First-principles data

Calculations on chalcopyrite-type zinc tin antimonide ((001) in-plane biaxial strain of +1.2%) with PET-OMAD-S (machine-learned potential) yield a volume of 31 Å³/atom.
Calculations on WTiSiGe3 (C2, No. 5) with LDA yield a density of states within about 0.2 eV of the Fermi level of 0.390 states/eV per atom.
With OFR2, we obtain for SrMg2S3 (P-3m1) a hole mass (harmonic mean over directions) of 0.505 m_e.
Calculations on MgNiP (P-6m2, No. 187) with PBEsol yield a formation energy of -0.6 eV/atom.
Calculations on Te4As3PI4 (P3m1) (+0.8% uniaxial strain along [1-100]) with r2SCAN+D3(BJ) yield a calculated band gap of 1.1 eV.
With HSE06, we obtain for ordered Cd0.4Zn0.6Se (R3m, No. 160) a calculated band gap of 1.7 eV.
Calculations on K2TlCl3 (Immm) with SevenNet-0 (machine-learned potential) (remark: without LO-TO splitting) yield a highest zone-center phonon frequency of 131 cm-1.
With r2SCAN, we obtain for Na3InI5Cl (P1, No. 1) a mean electron effective mass of 0.65 m_e.
With mBEEF, we obtain for Hf2ZrSe4S2 (Cm, No. 8) a volume of 25 Å³/atom.
Calculations on Hf3Sn (P63/mmc, No. 194) with WC yield a density of states within about 0.2 eV of the Fermi level of 0.762 states/eV per atom.
With PET-MAD-S 1.6 (machine-learned potential), we obtain for SrZn3Al4 (P4/mmm, No. 123) a volume of 19 Å³/atom.
With LDA, we obtain for In2AlGaS2TeSe (Pm, No. 6) a hole mass (harmonic mean over directions) of 0.481 m_e and an energy of mixing from In2Ga2S2TeSe and In2Al2S2TeSe in the Pm structure of -3.348 meV/atom.